{"formula": "clean Ta(110)", "case": "adsorbed product of the step N2H4 → NHNH2* + H* (N2H4 dissociates at a bond to H), coverage 0.81 per nm²", "xc": "r2SCAN on r2SCAN+rVV10 geometries", "remark": "the product may have lower forms", "Φ (with adsorbate) [eV]": 4.11}
{"formula": "bare Co(0001)", "case": "intact adsorbed RuCp2, coverage 1.19 per nm²", "xc": "r2SCAN on r2SCAN+rVV10 geometries", "remark": "partly dissociated, with a bond stretched by over 18%; at best metastable, as a reacted form is lower", "Φ (with adsorbate) [eV]": 3.38}
{"formula": "pristine NiSi(010) in the Pnma setting with b as the smallest lattice parameter", "case": "intact adsorbed AlMe2(OiPr), coverage 0.44 per nm²", "xc": "r2SCAN on r2SCAN+rVV10 geometries", "remark": "the thin slab distorts; the surface is metastable, as it has a lower form; at best metastable, as a reacted form is lower", "Φ (with adsorbate) [eV]": 4.29}
{"formula": "clean Pt(111)", "case": "intact adsorbed RuO4, coverage 0.94 per nm²", "xc": "r2SCAN on r2SCAN+rVV10 geometries", "Φ (with adsorbate) [eV]": 6.10}
{"formula": "NH-terminated TiN(111) (1 ML of NH on the sites of the next N layer)", "case": "adsorbed product of the step N-H* + AlMe3 → N-AlMe2* + CH4, coverage 1.08 per nm²", "xc": "r2SCAN on r2SCAN+rVV10 geometries", "remark": "an idealized termination; the product may have lower forms", "Φ (with adsorbate) [eV]": 3.55}
{"formula": "Mo(110), with half a layer of O in threefold hollows (2×1)", "case": "reacted dicobalt hexacarbonyl tert-butylacetylene (rearranged), coverage 0.55 per nm²", "xc": "r2SCAN on r2SCAN+rVV10 geometries", "remark": "other products may be lower", "Φ (with adsorbate) [eV]": 4.64}